Simulation summary

When rhombohedral AlFe3Mn2S8 [R-3m, No. 166] is calculated with r2SCAN, the average volume per atom is 18.4 A^3/atom.
When orthorhombic AuAg2Pd4 [Immm, No. 71] is calculated with r2SCAN, the average volume per atom is 15.9 A^3/atom.